Calculated properties

According to RPBE on rescaled r2SCAN geometries, a free-standing 0.73 nm diameter [110] nanowire of gold (Fm-3m) (7 atoms/cell) has a DOS at EF of 0.276 states/(eV atom). According to PBEsol, randomly placed Pd vacancies in Pd2Al3 (P-3m1) (6.0 per 100 lattice sites, or 15% of the Pd sites) has a DOS at EF of 0.28 states/(eV atom).